Within GGA-PBEsol, Ca₂Cu₂AsSb (No. 187) is found to have a lowest optical phonon at the zone centre (negative if imaginary) of 50.66 cm⁻¹. TiCuAl₂ (No. 44) (fixed CoCuAl₂ cell) was studied in r²SCAN, where its lowest optical phonon at the zone centre (negative if imaginary) equals 204.4 cm⁻¹. Within GGA-PBEsol, Ga9NAs8 (P31m) (+2.4% biaxial strain in the (10-10) plane) (remark: doubtful: differences from other cells or methods may come from unequal k-meshes, smearings or other settings) is found to have a lowest optical phonon at the zone centre (negative if imaginary) of 54.89 cm⁻¹. Within PET-OMAD-S (machine-learned potential), RbLaSe₂ (No. 164) is found to have a lowest optical phonon at the zone centre (negative if imaginary) of 55.40 cm⁻¹, a mean lattice thermal conductivity at 300 K of 1.527 W/(m K), a lattice thermal conductivity across the c axis at 300 K of 1.710 W/(m K), a lattice thermal conductivity along the c axis at 300 K of 1.161 W/(m K) and a mean lattice thermal conductivity at 300 K with a single isotope of each element of 1.533 W/(m K).